Simulation summary

According to GGA-PBE, Ge₂STe (#8) has an electron effective mass m* of 0.19 m_e.

According to PBE+U, K₂CoAs₂O₇ (#113) has a formation energy per atom of -1.9 eV/atom.

According to r²SCAN, BiGe2GaSe5 (P3m1) (remark: doubtful: the gap is so narrow that the bands may be inverted) has an electron effective mass m* of 0.23 m_e.

At the r²SCAN level, Hf3TiO8 (P2/m) (at 3 GPa) shows a maximum distance from Hf to its first-shell neighbors of 2.071 angstrom and a volume strain ε_V of -1.252 %.